{"formula": "VGe", "sg": "Cmcm, orthorhombic", "xc": "DFT-r2SCAN", "mean atomic volume [Å^3/atom]": 14.8}